DFT results

[r²SCAN+D3(BJ)] monoclinic In3GaAs2Sb2 (Pm): electronic density of states near the Fermi level (within about 0.4 eV) = 0.374 states/eV per atom
[vdW-DF-cx] TiWN (P3m1), Mo substituting for W, 1 in 9: electronic density of states near the Fermi level (within about 0.4 eV) = 0.425 states/eV per atom
[PBE] cubic cobalt monoaluminide (CoAl) (P2_13), Si_{Al} center, 25% Si-doped: electronic density of states near the Fermi level (within about 0.4 eV) = 0.841 states/eV per atom
[rev-vdW-DF2] alpha-stannous oxide (P4/nmm), Sb_{Sn} center, 25% Sb-doped: electronic density of states near the Fermi level (within about 0.4 eV) = 0.217 states/eV per atom